Calculated properties

Within r²SCAN on r²SCAN+rVV10 geometries, a surface Si atom (bonded to 4 Si; 3.3 Å below the surface's top heavy atom; one of 8 alike) of (2×1)-reconstructed Si(100) surface with each dimer atom capped by one Br is found to have a Bader charge on Si in the ground state of 0.05 e and a Bader charge of Si with the core hole (hole charge included) of -1.48 e.
a 6-atom Ag cluster on the bare GaAs(110) surface (unreacted with the surface) was studied in rev-vdW-DF2 (remark: the same calculation in r2SCAN+rVV10 missed its lab check; a larger cell may hold a lower, longer shape; the flat form isn't level), where its energy of the heaped or upright form less the flat-lying form equals 0.31 eV.
Within DFT (PBEsol), the surface step with line direction [1-10] on the (110) plane of W (wolfram) [No. 229] (unreconstructed monatomic step, vicinal (7 7 -2) surface, terrace width 11.1 Å, averaged over W atoms with coordination number 10 (cutoff 3.28 Å)) is found to have an outward displacement from the bulk position normal to the vicinal surface of -0.08 Å, an average change from bulk in the lengths of bonds to neighboring atoms of -1.3 % and a mean energy of the filled d states (E_F set to zero) of -2.44 eV.
Within PBEsol on HSE06 geometries, Be on Si's site in α-quartz SiO2 [P3221] (charge -1, spin 1/2, about C1 symmetry, nucleus: Si with 4 O at 1.61 to 1.62 Å, 1.61 Å from the atom with the most spin) (remark: the isotropic part lacks core polarization) is found to have a ²⁹Si isotropic hf coupling (A_xx + A_yy + A_zz)/3 of 17.2 MHz and a b(²⁹Si) (A∥ = a + 2b) of 1.09 MHz.